Computed values

Within r²SCAN, the Mössbauer signal from 119Sn nuclei in MgIn2Sn3 (No. 65) is found to have a mean isomer shift against CaSnO3 or SnO2 of 2.53 mm/s.
Within r²SCAN, K2ZnSb(SH)S3 (No. 2) is found to have a bulk over shear modulus of 1.76, a longitudinal sound speed of 3.63 km/s, a transverse sound speed of 2.06 km/s, a mean sound speed of 2.29 km/s, a Debye temperature of 234 K and a minimum lattice thermal conductivity of 0.51 W/(m K).
Y5Sn3Ge (No. 193) was studied in r²SCAN, where its interband ε2 (0.5 eV) equals 52, its interband ε2 (0.75 eV) equals 34, its interband ε2 (1 eV) equals 26, its interband ε2 (1.25 eV) equals 18, its interband ε2 (1.5 eV) equals 15 and its interband ε2 (2 eV) equals 20.
ScTi3Co2 (No. 26) was studied in r²SCAN, where its volume equals 15.7 Å³ per atom.